Calculated properties

Compound; Space group; Case; Functional; Remark; Result
SiC; P63mc; Sc on Si's site at the single Shockley stacking fault (3,1) on (0001), 4H polytype, Zhdanov numbers counted towards the Si face, charge -1; PBEsol on rescaled r2SCAN geometries (VASP); "not checked against measurements; uncertain by about 0.005 eV from the potential step across the fault"; "energy change on moving the guest from a bulk cubic site on its lower-energy side of the polar fault to the site nearest the fault plane (negative if bound) 0.189 eV; energy change on moving the guest from a bulk cubic site on its lower-energy side of the polar fault to the lowest-energy site near the fault (negative if bound) -0.041 eV"
Ru; Fm-3m; W on Ru's site at the intrinsic stacking fault on (111); r2SCAN (VASP); not checked against measurements; "segregation energy at the site closest to the fault plane (negative = bound) 0.033 eV; ΔE_seg (most favorable site near the fault, negative = segregation favored) -0.011 eV"